Computed values

* HfSi3O8 (Cmmm, orthorhombic): DFT (PBEsol) density 5.952 g/cm³, nearest-neighbor distance averaged over all atoms 1.820 Å, lattice constant a 6.057 Å, b 6.295 Å, c lattice constant 5.717 Å, mean Hf-site bond distance (CN = 6) 2.030 Å